First-principles data

With TASK on r²SCAN geometries, we obtain for InAs (F-43m) with Si on 3.7% of the In sites (6.6×10²⁰ cm⁻³) (periodic array of neutral dopants, at the undoped r2SCAN+rVV10 lattice, no spin-orbit coupling) (remark: the same calculation in HSE06 missed its lab check; the sampled k-points may miss some valleys) a blue shift of the absorption edge of the undoped host at the same electron concentration in jellium of 1.383 eV, an optical mass of the pristine host at the same free-electron density with compensating jellium of 0.263 mₑ and an intraband plasma frequency of the pure host at equal electron doping with a homogeneous neutralizing background of 1.86 eV.

With TASK on r²SCAN geometries, we obtain for heavily silicon-doped InP (F-43m, 1.2×10²¹ dopant atoms/cm³ on 6.25% of the phosphorus sites) (ordered doping with neutral centers, lattice parameters constrained to undoped r2SCAN+rVV10 values, excluding spin-orbit coupling) (remark: the same calculation in HSE06 missed its lab check) an absorption-edge blueshift of 0.368 eV.

With LAK on r²SCAN geometries, we obtain for Tl-doped Ge (Fd-3m, 3.4×10²⁰ cm⁻³, 0.781 at.% substitutional Tl) (periodically repeated neutral dopants, lattice constants fixed at the undoped r2SCAN values, no SOC, L-point conduction band edge) (remark: the same calculation in HSE06 missed its lab check) an absorption-edge blueshift of 0.299 eV, an optical effective mass of holes m*_opt of 0.295 mₑ and an unscreened plasma frequency of 1.26 eV.

With HSE06 on r²SCAN geometries, we obtain for InAs (F-43m) with S on 6.25% of the As sites (1.1×10²¹ cm⁻³) (periodic array of neutral dopants, at the undoped r2SCAN+rVV10 lattice, no spin-orbit coupling) (remark: this method missed its lab check; the sampled k-points may miss some valleys) a blue shift of the absorption edge of the undoped host at the same electron concentration in jellium of 1.578 eV, an optical mass of the pristine host at the same free-electron density with compensating jellium of 0.248 mₑ and an intraband plasma frequency of the pure host at equal electron doping with a homogeneous neutralizing background of 2.49 eV.

With r²SCAN, we obtain for SnO2 (P42/mnm) with P on 6.25% of the Sn sites (1.7×10²¹ cm⁻³) (periodic array of neutral dopants, at the undoped r2SCAN lattice, no spin-orbit coupling) (remark: the same calculation in HSE06 missed its lab check) a rigid-band blue shift of the absorption edge of the undoped host at the same electron density of 1.818 eV, a rigid-band conductivity effective mass of the pure host at the same free-electron density of 0.454 mₑ and an unscreened free-carrier plasma energy from rigid filling of the undoped host's conduction bands to the same electron concentration of 2.29 eV.

Calculations on B-doped Ge (Fd-3m, 8.1×10²⁰ cm⁻³, 1.85 at.% substitutional B) (periodically repeated neutral dopants, lattice constants fixed at the undoped r2SCAN values, no SOC, L-point conduction band edge) with r²SCAN (remark: the same calculation in HSE06 missed its lab check) yield an absorption-edge blueshift of 0.639 eV, an optical effective mass of holes m*_opt of 0.297 mₑ and an unscreened plasma frequency of 1.94 eV.

With r²SCAN, we obtain for crystalline InGaZnO4 (R3m) at a substitutional Zr doping level of 3.1×10²¹/cm³ (In-site fraction 25%) (crystal with separate Ga and Zn layers, neutral dopants in a periodic supercell, undoped r2SCAN lattice parameters, without SOC) (remark: the same calculation in HSE06 missed its lab check) a rigid-band blue shift of the absorption edge of the undoped host at the same electron density of 1.984 eV, a rigid-band conductivity effective mass of the pure host at the same free-electron density of 0.659 mₑ and an unscreened free-carrier plasma energy from rigid filling of the undoped host's conduction bands to the same electron concentration of 2.53 eV.

Calculations on B-doped Ge (Fd-3m, 2.0×10²⁰ cm⁻³, 0.463 at.% substitutional B) (periodically repeated neutral dopants, lattice constants fixed at the undoped r2SCAN values, no SOC, L-point conduction band edge) with r²SCAN (remark: the same calculation in HSE06 missed its lab check) yield a Burstein–Moss shift ΔEBM (undoped host, rigid bands, same hole concentration) of 0.346 eV, an optical m* (undoped host, RBA, same hole density p) of 0.260 mₑ and an unscreened free-carrier plasma energy from rigid emptying of the undoped host's valence bands to the same hole concentration of 1.04 eV.